Calculated properties

formula  symmetry  case  method  result  lab value
tetragonal SnWS4  P-4m2  -  PBEsol  density of electronic states g(E) within roughly 0.4 eV on either side of the Fermi level 0.347 states/eV per atom  -
hexagonal TiCu2Al  P63/mmc  -  HSE06  density of electronic states g(E) within roughly 0.2 eV on either side of the Fermi level 0.249 states/eV per atom  -
cubic RhPdIn2  Fm-3m  -  LDA  density of electronic states g(E) within roughly 0.2 eV on either side of the Fermi level 0.513 states/eV per atom; average v_F 6.722 10⁵ m/s; modulus of rigidity (Hill average) 30.24 GPa; polycrystalline Young's modulus (Hill) 85.71 GPa; energy relative to the P4/mmm (form 1) phase 6.62 meV atom⁻¹; isotropic Poisson ratio (VRH) 0.417  -
orthorhombic Sc2IrAgAl4  Amm2  -1% biaxial strain in the (010) plane  LDA  density of electronic states g(E) within roughly 0.2 eV on either side of the Fermi level 0.472 states/eV per atom  -
monoclinic AuSbS  C2/m  -  PBEsol  density of electronic states g(E) within roughly 0.2 eV on either side of the Fermi level 0.263 states/eV per atom  -
TiO2(B)  C2/m  +2.25% shear strain between [001] and [010]  r²SCAN  electron effective mass m* 2.12 m_0  unstrained TiO2 (anatase, I41/amd): electron mass 1 m_e (smallest effective mass, slightly oxygen-deficient)
Ag  -  +0.75% biaxial strain in the (111) plane  EAM (force field)  strain energy 1.135 meV atom⁻¹; avg. in-plane stress (+ = tension) 1.390 GPa  -
orthorhombic RuNi5  Amm2  +3.6% biaxial strain in the (010) plane  MACE-MPA-0 (machine-learned potential)  strain energy 32.79 meV atom⁻¹; avg. in-plane stress (+ = tension) 12.20 GPa  -